Computed values

Crystal & System & Theory & Remark & Result \\
\hline
near-interfacial V_O in an amorphous HfO$_{2}$/SiO$_{2}$ bilayer, both layers amorphous & 5.4 Å into the amorphous SiO2 from interface 1, total charge +1, reaction: Si-H-Si → Si-Si + H on a nearby anion & HSE06 & one path at one site in one model; not checked against measurements & forward barrier 2.09 eV; reverse barrier 2.32 eV; reaction energy (final less initial state) -0.23 eV \\
decomposition of surface-bound SiH$_{2}$F$_{2}$ to surface-bound SiH$_{2}$F and fluorine adatom on Mo(321) & - & rev-vdW-DF2 & this method missed its lab check; it probably has a faster way to split; further bonds break past the saddle & activation barrier from the adsorbed reactant 0.34 eV; energy of the transition state relative to the gas-phase reactant -1.67 eV \\
one adsorbed Au atom on an Pd(111) substrate & - & PBEsol & the same calculation in r2SCAN+rVV10 missed its lab check on barriers & hopping diffusion barrier in the easiest direction 0.137 eV \\
titanium-doped Hf$_{0.5}$Zr$_{0.5}$O$_{2}$ in the polar Pca2_1 phase, Ti on 9.38% of cation sites & stress-free, one quasi-random Zr15Hf14Ti3O64 cell, single domain, axis 1 the long one and 3 along the polarization as counted from fluorite & PBEsol & not checked against measurements & piezoelectric constant d33 -3.8 pm/V; piezoelectric constant d31 -11.4 pm/V; piezoelectric constant d32 -3.2 pm/V; piezoelectric constant d15 -7.5 pm/V; piezoelectric constant d24 6.9 pm/V; piezoelectric constant d33,f of a clamped film (along c) -6.77 pm/V \\